- purple plague (Fm$\bar{3}$m, cubic), oxygen trapped by the aluminum vacancy, O with 3 Al neighbors, one Au vacates its site to form the antisite Au_Al, incl. vacancy formation, μ_O from the H$_2$O/H$_2$ couple, μ_Al from pure Al: RPBE on rescaled r²SCAN geometries (remark: not checked against measurements) solution energy (without zero-point energy) 1.58 eV, solution energy (with zero-point energy from r2SCAN) 1.36 eV
- interstitially incorporated Al in H-containing amorphous SiOCN (11% H), defect charge +2, E$_F$ at mid-gap, mean over cells (lowest-energy site in each): HSE06 on r²SCAN geometries (remark: not checked against measurements; the glass is a bond-switching model; charge or spin leaves the guest in some cells) solution energy (against a free Al atom) -0.78 eV
- Ta2N (P-31m), Sn on N's site, the lowest of the inequivalent sites, rich limits set by the pure elements or spontaneous vacancies, ignoring other compounds: PBEsol on r²SCAN geometries (remark: not checked against measurements) solution energy (Ta-rich, Sn from bulk Sn) 7.21 eV, solution energy (N-rich, Sn from bulk Sn) 10.38 eV
- amorphous SiO2, one CO molecule, at one cell's lowest site, centred 3.05 Å from the nearest atom of the undisturbed glass, closest contact C to O 2.99 Å: r²SCAN on r²SCAN+rVV10 geometries (remark: not checked against measurements; a learned potential made the glass) solution energy (from the free gas, negative if bound) -0.04 eV
- cobalt (P6$_3$/mmc, hexagonal), N at an interstitial site (N$_{\mathrm{i}}$), FM, most stable site, N with 6 Co neighbors, N chemical potential from NH$_3$/H$_2$: r²SCAN on rescaled RPBE geometries (remark: the same calculation in RPBE missed its lab check on heats of solution; this functional tends to overestimate metals' moments) solution energy (without zero-point energy) 1.73 eV, solution energy (with zero-point energy from RPBE) 1.31 eV
- MgSiO$_3$ glass, one H2 molecule, min.-energy site, 1 cell, d(center–nearest atom) = 2.22 Å in pristine glass, min. contact d(H···Mg) = 2.21 Å: r²SCAN+rVV10 (remark: not checked against measurements; a learned potential made the glass) solution energy (from the free gas, negative if bound) -0.14 eV, zero-point correction to the solution energy 0.13 eV
- TiSi2 (Fddd), interstitial Mo: PBEsol on r²SCAN geometries (remark: not checked against measurements; it pushes an atom of Ti off its site) solution energy (against bulk Mo) 2.91 eV
- tungsten (Pm$\bar{3}$n, cubic), H at a vacancy trap site, the lowest of the inequivalent W sites, H next to 4 W, including the vacancy's formation, H taken from H2 gas: r²SCAN+rVV10 on rescaled r²SCAN geometries (remark: not checked against measurements) solution energy (without zero-point energy) 3.48 eV, solution energy (with zero-point energy from r2SCAN) 3.49 eV
- excess Ca atom dissolved in fluorosilicate glass (SiOF) at 7% F, defect charge +1, E$_F$ at mid-gap, mean over cells (lowest-energy site in each): DD-PBE0 on r²SCAN geometries (remark: not checked against measurements; the glass is a bond-switching model; charge or spin leaves the guest in some cells) solution energy (against a free Ca atom) -2.80 eV
- divanadium nitride (P$\bar{3}$1m, trigonal), Cu at an interstitial site (Cu$_{\mathrm{i}}$): optB86b-vdW on r²SCAN geometries (remark: not checked against measurements) solution energy (against bulk Cu) 4.73 eV
- Si$_{40}$C$_{44}$H$_{60}$ model of a-SiC:H at 42 at% H, one Ar atom, min.-energy site, 1 cell, d(center–nearest atom) = 2.46 Å in pristine glass, min. contact d(Ar···H) = 2.56 Å: r²SCAN+rVV10 (remark: not checked against measurements; the glass is a bond-switching model) solution energy (from the free gas, negative if bound) -0.13 eV, zero-point correction to the solution energy 0.01 eV
- tungsten disilicide (I4/mmm, tetragonal), Ru at an interstitial site (Ru$_{\mathrm{i}}$): PBEsol on r²SCAN geometries (remark: not checked against measurements; may not be converged with the cell's size) solution energy (against bulk Ru) 5.37 eV